Calculated properties

r²SCAN+U gives In2VO5 (Pna21) an electrons per atom (filled shells, O 2p) of 4.9 and a band centre from the valence band top (filled shells, O 2p) of -4.02 eV.